compound; symmetry; system; theory; calculated E_g (direct) [eV]
GeSi2N4; R3m; +3.6% biaxial strain in the (11-20) plane, other dimensions held; GGA-PBE; 2.234